DFT results

optB88-vdW//rev-vdW-DF2 run on CH3-precovered (6.5 nm⁻²), Si-terminated NbSi2(10-12) with adsorbed NbCl5, periodic surface cell of 1.53 square nanometres (remark: may include a further rebuilding of the surface; a rough estimate, and no saddle; the path's top lies elsewhere) finished: barrier to passage of the molecule through the surface layer, measured from the gas phase = 0.45 eV
optB88-vdW//rev-vdW-DF2 run on MoCl5 adsorbed on Si-terminated Mo3Si(110) precovered with 7.4 Cl per nm², 1.35 nm² cell (remark: a rough estimate, and no saddle; the path's top lies elsewhere) finished: barrier to passage of the molecule through the surface layer, measured from the gas phase = 1.48 eV
optB88-vdW//rev-vdW-DF2 run on Al(CH3)3 adsorbed on the mixed aluminum/iridium-terminated (110) face of IrAl already covered with 7.8 CH3 species per square nanometer, periodic surface cell of 1.02 square nanometres (remark: a rough estimate, and no saddle; the path's top lies elsewhere) finished: barrier to passage of the molecule through the surface layer, measured from the gas phase = 1.81 eV
rev-vdW-DF2 run on PtCl2(CO)2 adsorbed on Si-terminated PtSi(011) (b < a < c) precovered with 5.7 Cl nm⁻², periodic surface cell of 1.58 square nanometres (remark: a rough estimate, and no saddle; the path's top lies elsewhere) finished: barrier to passage of the molecule through the surface layer, measured from the gas phase = 0.72 eV